crystal  space group  theory  remark  effective mass of electrons [mₑ]
tantalum vanadium oxide Ta3VO10  Cm  PBE  doubtful  0.91